Simulation summary

monoclinic GeSi15 [Cm]
functional: r2SCAN
lattice constant a: 17.64 Å
lattice constant b: 3.858 Å
lattice constant c: 12.73 Å

monoclinic AlPO4 [P21]
functional: PBE
calculated band gap: 5.42 eV
experiment: AlPO4 (phase not stated): optical gap = 8.1 eV